orthorhombic Ba₂Ir₂RhAuB₄ (space group #21) was studied in HSE06 hybrid DFT, where its bulk modulus equals 101 GPa.
Within PET-OMAD-S (machine-learned potential), orthorhombic Mg₇HgO₈ (space group #65) is found to have a bulk modulus of 149 GPa.
Within DFT (PBEsol), orthorhombic Mg₄SSe₂Te (space group #25) is found to have a bulk modulus of 46 GPa.
Within PET-OMAD-S (machine-learned potential), orthorhombic HfZrAl₂ (space group #38) is found to have a bulk modulus of 104 GPa.